Calculated properties

r2SCAN meta-GGA gives Sc4B3C4 (space group Cmmm) a closest B–C contact distance of 1.46 Å and a closest Sc–C contact distance of 2.11 Å. r2SCAN meta-GGA gives Ti5Sn2As2 (space group Cmce) a closest Ti–As contact distance of 2.55 Å and a closest Ti–Sn contact distance of 2.77 Å. r2SCAN+rVV10 gives Sr2Pt4SnBi3 (space group P-4m2) a closest Pt–Bi contact distance of 2.71 Å, a closest Pt–Sn contact distance of 2.72 Å and a closest Sr–Pt contact distance of 3.51 Å. r2SCAN+U predicts that Pb2Mn3(HPO4)2(PO4)2 (space group P2_1/c) has a closest H–O contact distance of 1.05 Å, a closest P–O contact distance of 1.52 Å, a closest Mn–O contact distance of 2.10 Å and a closest Pb–O contact distance of 2.49 Å. r2SCAN meta-GGA gives FeNi4Pt4 (space group I4/mmm) a closest Fe–Pt contact distance of 2.52 Å and a minimum Ni–Ni interatomic distance of 2.53 Å. r2SCAN meta-GGA gives FeNi3Pt12 (space group P4/mmm) a closest Ni–Pt contact distance of 2.72 Å, a minimum Pt–Pt interatomic distance of 2.72 Å and a closest Fe–Pt contact distance of 2.73 Å. r2SCAN+U gives MgTi2O4 (space group P1) a closest Ti–O contact distance of 1.94 Å and a closest Mg–O contact distance of 1.95 Å. r2SCAN meta-GGA predicts that Ag2In2Ga (space group C2/m) has a closest Ag–Ga contact distance of 2.65 Å and a closest Ag–In contact distance of 2.97 Å.